Computed values

When RbCr2PaO8 (C2/m) is calculated with r2SCAN, the gap slope with pressure is -3.4 meV/GPa, the computed gap slope with log volume is 0.08 eV, the computed least direct gap slope with log volume is -0.03 eV, the log moment slope with log volume is 0.02 and the hydrostatic bulk modulus is 23.2 GPa. When CaTeO3 (Pca21) is calculated with r²SCAN+rVV10, the gap slope with pressure is 12.5 meV/GPa, the computed gap slope with log volume is -0.35 eV, the computed least direct gap slope with log volume is -0.35 eV and the hydrostatic bulk modulus is 27.8 GPa. We ran r²SCAN+U on GaVO3 (Pnma) and found that its gap slope with pressure is -3.8 meV/GPa, its computed gap slope with log volume is 0.74 eV, its computed least direct gap slope with log volume is 1.87 eV, its log moment slope with log volume is 0.21 and its hydrostatic bulk modulus is 195 GPa. We ran r2SCAN on ZnScInS3 (Cmcm) and found that its gap slope with pressure is -63.7 meV/GPa, its computed gap slope with log volume is 2.16 eV, its computed least direct gap slope with log volume is 2.68 eV and its hydrostatic bulk modulus is 33.9 GPa. When Ca2MnTaO6 (P21/m) is calculated with r²SCAN+U, the gap slope with pressure is -16.5 meV/GPa, the computed gap slope with log volume is 2.59 eV, the computed least direct gap slope with log volume is 2.52 eV, the log moment slope with log volume is 0.27 and the hydrostatic bulk modulus is 157 GPa. We ran r2SCAN on MnMoN2 (P63/mmc) and found that its gap slope with pressure is 4.1 meV/GPa, its computed gap slope with log volume is -1.07 eV, its log moment slope with log volume is 0.32 and its hydrostatic bulk modulus is 259 GPa. We ran r2SCAN on ZnPdF4 (C2/c) and found that its gap slope with pressure is 14.9 meV/GPa, its computed gap slope with log volume is -1.40 eV, its log moment slope with log volume is 0.01 and its hydrostatic bulk modulus is 93.8 GPa. When K3Sb2(NO3)2F7 (C2/m) is calculated with r2SCAN, the gap slope with pressure is 20.0 meV/GPa, the computed gap slope with log volume is -0.52 eV, the computed least direct gap slope with log volume is -0.09 eV and the hydrostatic bulk modulus is 25.8 GPa. We ran r2SCAN on Dion–Jacobson layered perovskite CsLaNb2O7 and found that its gap slope with pressure is 9.9 meV/GPa, its computed gap slope with log volume is -0.76 eV and its hydrostatic bulk modulus is 76.9 GPa. We ran r2SCAN on cesium tetrafluoroaurate (CsAuF4) (Immm) and found that its gap slope with pressure is -118 meV/GPa, its computed gap slope with log volume is 2.37 eV, its computed least direct gap slope with log volume is 1.88 eV and its hydrostatic bulk modulus is 20.1 GPa. When Sr3PdIrO6 (C2/c) is calculated with r2SCAN, the gap slope with pressure is -1.9 meV/GPa, the computed gap slope with log volume is 0.21 eV, the computed least direct gap slope with log volume is 0.21 eV, the log moment slope with log volume is 0.18 and the hydrostatic bulk modulus is 110 GPa. We ran r²SCAN+U on Zn2Cr3O8 (P-1) and found that its gap slope with pressure is -3.6 meV/GPa, its computed gap slope with log volume is 0.56 eV, its computed least direct gap slope with log volume is 0.23 eV, its log moment slope with log volume is 0.48 and its hydrostatic bulk modulus is 156 GPa.